[r2SCAN] monoclinic Bi2 Ca1 Li4 [#12]: onset energy of strong light absorption (abs. coeff. 10/μm) = 2.118 eV, optical reflectance for 589 nm light = 39.02 %, refractive index n (λ = 589 nm) = 4.280, k at 589 nm = 0.442, refractive index n (λ = 193 nm) = 0.818, k at 193 nm = 1.840
[HSE06] tetragonal Ag1 Au4 Nb1(110) surface [#123], 8.1 Å thick film: E_vac − E_F = 4.5 eV
[GAM] monoclinic O1 Sr1 Y1(001) surface [#12], 7.8 Å thick film: E_vac − E_F = 2.6 eV
[PBEsol] triclinic ordered TiTa0.75Nb0.25C2 [#2], Si(C) (site 4 of 4), 1-in-16 replacement: substitution energy E_sub = 3.3 eV
[HSE06] tetragonal Si1 Zr2 [#140], Sr(Zr), 1-in-16 replacement (remark: doubtful: it includes the strain energy of another functional's geometry): substitution energy E_sub = 3.7 eV
[vdW-DF3-opt2] trigonal Pt3 Sc2 Sn1(10-10) surface [#164], 8.0 Å thick film (remark: doubtful: it includes the strain energy of another functional's geometry): surface energy per unit area = 1.4 J m-2
[PBEsol] monoclinic Au1 Mn1 Se4 [#10]: mean density of states in a window of roughly ±0.4 eV centred on E_F = 0.398 states/eV per atom, spin polarization around the Fermi energy = -48.91 %, arithmetic mean of the Voigt and Reuss shear moduli = 29.68 GPa, E_VRH = 72.50 GPa, largest local magnetic moment (spin contribution) = 2.216 Bohr magnetons, Poisson's ratio (Voigt–Reuss–Hill average) = 0.221
[r2SCAN] rhombohedral Al5 As4 Ga2 Sb3 [#160], neutral V(Sb) (site 3 of 3), 42-atom simulation cell (remark: doubtful: the moment doesn't fit the electron count, so bands are partly filled on this k-mesh): net μ_spin per cell = 0.556 Bohr magnetons, largest local magnetic moment (spin contribution) = 0.048 Bohr magnetons